Computed values

Crystal & Symmetry & Functional & Result \\
\hline
Sr$_2$BeO$_3$ & C2/c, no. 15 & r²SCAN & shear modulus 45 GPa; Young's modulus 114 GPa \\
ordered BeGeAs$_{1.5}$P$_{0.5}$ & C2, no. 5 & a photovoltaic cell's simulation (drift-diffusion, with HSE06's gap and AMSET on r2SCAN's bands) & cell efficiency under the lamp 2.01 %; fill factor under the lamp 52 %; short-circuit current per watt under the lamp 181 mA/W; open-circuit voltage under the lamp 0.21 V \\